First-principles data

Within r2SCAN+rVV10, K₃ReS₄ (space group Cmc2₁, No. 36) is found to have a shortest Re–S distance of 2.22 Å and a shortest K–S distance of 3.10 Å. LiPaVS4 (space group Imma) was studied in DFT-r2SCAN, where its shortest Li–S distance equals 2.44 Å, its shortest V–S distance equals 2.51 Å and its shortest Pa–S distance equals 2.60 Å. PtAu₂ (space group R3̄m, No. 166) was studied in DFT-r2SCAN, where its dNN(Au–Au) equals 2.84 Å and its dNN(Pt–Pt) equals 2.84 Å. Within DFT-r2SCAN, Fe₂Ni (space group C2/m, No. 12) is found to have a shortest Fe–Ni distance of 2.43 Å.